CaFeN3 in Pmma, orthorhombic by HSE06 -> theoretical band gap E_g 0.0 eV
Ag4Se4Ti in I-42m, tetragonal by r2SCAN+rVV10 -> incompressibility K 43.4 GPa
AuSn3Te2 in I4/mmm, tetragonal by r2SCAN+rVV10 -> partial DOS of Au 5d states at E_F per eV and Au atom 0.076, partial DOS of Sn 5s states at E_F per eV and Sn atom 0.090, partial DOS of Sn 5p states at E_F per eV and Sn atom 0.37, partial DOS of Te 5s states at E_F per eV and Te atom 0.020, partial DOS of Te 5p states at E_F per eV and Te atom 0.24
DyNd2Se6Tl3 in C2/m, monoclinic by r2SCAN+rVV10 shifted to the HSE06 gap -> refractive index n (λ → ∞) 2.74, ion-clamped dielectric constant 7.53, refractive index at 589 nm 3.02, static electronic birefringence 0.055, Δn at 589 nm 0.071, direct absorption onset at α = 1 μm⁻¹ 2.65 eV
MgPPd3 in P2_1/c, monoclinic by r2SCAN -> theoretical band gap E_g 0.0 eV
Ag4AuLa5 in P4/mmm, tetragonal by r2SCAN -> average Bader volume per La atom 24.5 Å3, average Bader volume per Ag atom 30.5 Å3, average Bader volume per Au atom 31.6 Å3
Al3CoGe2Y3 in P-62m, hexagonal by r2SCAN -> CIELAB lightness L* 76, color coordinate a* -1, color parameter b* 0.00, C*_ab 1
CsMgPuSe3 in Cmcm, orthorhombic by r2SCAN+rVV10 -> Cs 5p PDOS per atom integrated over occupied states 6.0, occupied Cs 5p band center relative to the valence band maximum -8.55 eV, Pu 6d PDOS per atom integrated over occupied states 2.1, Pu 5f PDOS per atom integrated over occupied states 5.3, occupied Pu 5f band center relative to the valence band maximum -0.53 eV, Se 4p PDOS per atom integrated over occupied states 4.9